Simulation summary

spodiosite-type Ca2(AsO4)Cl, T = 300 K by DFT (r2SCAN) => upper cut-off frequency enclosing 50% of the integrated spectral thermal conductivity κ(ω) for 100 nm grains 80 cm^-1, upper cut-off frequency enclosing 90% of the integrated spectral thermal conductivity κ(ω) for 100 nm grains 264 cm^-1
BaSi4O9 [P321], at 300 K by DFT (r2SCAN) => upper cut-off frequency enclosing 50% of the integrated spectral thermal conductivity κ(ω) for 100 nm grains 145 cm^-1, upper cut-off frequency enclosing 90% of the integrated spectral thermal conductivity κ(ω) for 100 nm grains 442 cm^-1
magnesium manganite [I4_1/a], T = 300 K by r²SCAN+U => upper cut-off frequency enclosing 50% of the integrated spectral thermal conductivity κ(ω) for 100 nm grains 105 cm^-1, upper cut-off frequency enclosing 90% of the integrated spectral thermal conductivity κ(ω) for 100 nm grains 290 cm^-1
defect chalcopyrite mercury gallium telluride [I-4], T = 300 K by r²SCAN+rVV10 => upper cut-off frequency enclosing 50% of the integrated spectral thermal conductivity κ(ω) for 100 nm grains 29 cm^-1, upper cut-off frequency enclosing 90% of the integrated spectral thermal conductivity κ(ω) for 100 nm grains 68 cm^-1
Dy3BeCrS7 [P6_3], T = 300 K by DFT (r2SCAN) => upper cut-off frequency enclosing 50% of the integrated spectral thermal conductivity κ(ω) for 100 nm grains 45 cm^-1, upper cut-off frequency enclosing 90% of the integrated spectral thermal conductivity κ(ω) for 100 nm grains 183 cm^-1
Ca5Ta4O15 [P-3c1], T = 600 K by DFT (r2SCAN) => upper cut-off frequency enclosing 50% of the integrated spectral thermal conductivity κ(ω) for 100 nm grains 57 cm^-1, upper cut-off frequency enclosing 90% of the integrated spectral thermal conductivity κ(ω) for 100 nm grains 274 cm^-1
Nd3NiAlS7 [P6_3], T = 600 K by DFT (r2SCAN) => upper cut-off frequency enclosing 50% of the integrated spectral thermal conductivity κ(ω) for 100 nm grains 39 cm^-1, upper cut-off frequency enclosing 90% of the integrated spectral thermal conductivity κ(ω) for 100 nm grains 101 cm^-1
WMoTeSe3 [P-6m2], at 300 K by r²SCAN+rVV10 => upper cut-off frequency enclosing 50% of the integrated spectral thermal conductivity κ(ω) for 100 nm grains 81 cm^-1, upper cut-off frequency enclosing 90% of the integrated spectral thermal conductivity κ(ω) for 100 nm grains 124 cm^-1
Ca2W3O8 [Cm], T = 600 K by r²SCAN+U => upper cut-off frequency enclosing 50% of the integrated spectral thermal conductivity κ(ω) for 100 nm grains 70 cm^-1, upper cut-off frequency enclosing 90% of the integrated spectral thermal conductivity κ(ω) for 100 nm grains 174 cm^-1
CaSnS3 [R-3], T = 300 K by DFT (r2SCAN) => upper cut-off frequency enclosing 50% of the integrated spectral thermal conductivity κ(ω) for 100 nm grains 57 cm^-1, upper cut-off frequency enclosing 90% of the integrated spectral thermal conductivity κ(ω) for 100 nm grains 155 cm^-1
SrGe(PO4)2 [C2/c], T = 300 K by DFT (r2SCAN) => upper cut-off frequency enclosing 50% of the integrated spectral thermal conductivity κ(ω) for 100 nm grains 81 cm^-1, upper cut-off frequency enclosing 90% of the integrated spectral thermal conductivity κ(ω) for 100 nm grains 346 cm^-1
CdGaAsS [R3m], T = 300 K by DFT (r2SCAN) => upper cut-off frequency enclosing 50% of the integrated spectral thermal conductivity κ(ω) for 100 nm grains 64 cm^-1, upper cut-off frequency enclosing 90% of the integrated spectral thermal conductivity κ(ω) for 100 nm grains 130 cm^-1
BaBOF3 [P2_1/c], T = 300 K by DFT (r2SCAN) => upper cut-off frequency enclosing 50% of the integrated spectral thermal conductivity κ(ω) for 100 nm grains 87 cm^-1, upper cut-off frequency enclosing 90% of the integrated spectral thermal conductivity κ(ω) for 100 nm grains 521 cm^-1
BaMgPF [P4/nmm], at 600 K by DFT (r2SCAN) => upper cut-off frequency enclosing 50% of the integrated spectral thermal conductivity κ(ω) for 100 nm grains 81 cm^-1, upper cut-off frequency enclosing 90% of the integrated spectral thermal conductivity κ(ω) for 100 nm grains 233 cm^-1
Ba3Fe2PtO9 [P6_3mc], T = 300 K by r²SCAN+U => upper cut-off frequency enclosing 50% of the integrated spectral thermal conductivity κ(ω) for 100 nm grains 61 cm^-1, upper cut-off frequency enclosing 90% of the integrated spectral thermal conductivity κ(ω) for 100 nm grains 194 cm^-1
Sr2CrO3Br [P4/nmm], T = 600 K by r²SCAN+U+rVV10 => upper cut-off frequency enclosing 50% of the integrated spectral thermal conductivity κ(ω) for 100 nm grains 69 cm^-1, upper cut-off frequency enclosing 90% of the integrated spectral thermal conductivity κ(ω) for 100 nm grains 332 cm^-1
ordered In0.5Al0.5Se [I4/mcm], T = 300 K by r²SCAN+rVV10 => upper cut-off frequency enclosing 50% of the integrated spectral thermal conductivity κ(ω) for 100 nm grains 79 cm^-1, upper cut-off frequency enclosing 90% of the integrated spectral thermal conductivity κ(ω) for 100 nm grains 171 cm^-1
Ca5MgSe6 [C2/m], T = 300 K by r²SCAN+rVV10 => upper cut-off frequency enclosing 50% of the integrated spectral thermal conductivity κ(ω) for 100 nm grains 83 cm^-1, upper cut-off frequency enclosing 90% of the integrated spectral thermal conductivity κ(ω) for 100 nm grains 140 cm^-1
TiCr5Ga2 [P-4m2], at 600 K by DFT (r2SCAN) => upper cut-off frequency enclosing 50% of the integrated spectral thermal conductivity κ(ω) for 100 nm grains 115 cm^-1, upper cut-off frequency enclosing 90% of the integrated spectral thermal conductivity κ(ω) for 100 nm grains 212 cm^-1
ordered FeSe0.5S0.5 [P4mm], T = 600 K by r²SCAN+rVV10 => upper cut-off frequency enclosing 50% of the integrated spectral thermal conductivity κ(ω) for 100 nm grains 52 cm^-1, upper cut-off frequency enclosing 90% of the integrated spectral thermal conductivity κ(ω) for 100 nm grains 149 cm^-1
Mg30CdZnO32 [P4/mmm], T = 600 K by DFT (r2SCAN) => upper cut-off frequency enclosing 50% of the integrated spectral thermal conductivity κ(ω) for 100 nm grains 124 cm^-1, upper cut-off frequency enclosing 90% of the integrated spectral thermal conductivity κ(ω) for 100 nm grains 375 cm^-1
MgIn2SnO6 [R3], at 600 K by DFT (r2SCAN) => upper cut-off frequency enclosing 50% of the integrated spectral thermal conductivity κ(ω) for 100 nm grains 76 cm^-1, upper cut-off frequency enclosing 90% of the integrated spectral thermal conductivity κ(ω) for 100 nm grains 159 cm^-1
SrCuScS3 [Cmcm], at 600 K by DFT (r2SCAN) => upper cut-off frequency enclosing 50% of the integrated spectral thermal conductivity κ(ω) for 100 nm grains 75 cm^-1, upper cut-off frequency enclosing 90% of the integrated spectral thermal conductivity κ(ω) for 100 nm grains 196 cm^-1
hexagonal YMO [P6_3cm], T = 600 K by r²SCAN+U => upper cut-off frequency enclosing 50% of the integrated spectral thermal conductivity κ(ω) for 100 nm grains 75 cm^-1, upper cut-off frequency enclosing 90% of the integrated spectral thermal conductivity κ(ω) for 100 nm grains 216 cm^-1